Calculated properties

[r²SCAN+rVV10] amorphous SiO2 with a surface OH density of 4.1 nm⁻², band of the rock of CH3 bonded to C (mixed with the O-C stretch of CH3 bonded to O; C-C stretch of CH2 bonded to C and Si; the higher in wavenumber of 2 such; one mode per cell) at the reacting site after the step O-H* + Si(nPr)(OMe)3 → O-Si(nPr)(OMe)2* + MeOH, supercell cross-section 1.5 nm² (remark: one small patch, and a learned potential made the glass; the product may have lower forms): relative contribution of the named vibration to the band = 24 %
[r²SCAN+rVV10] silicon (001) (clean, 2x1 reconstruction), band of the wag of SiH2 bonded to two Si (mixed with the twist of SiH2 bonded to two Si; one mode per cell) at the reacting site after the step Si2H6(g) → Si2H5* + H* (at the two atoms of one dimer (bare Si and bare Si)), supercell cross-section 2.4 nm² (remark: the product may have lower forms): relative contribution of the named vibration to the band = 50 %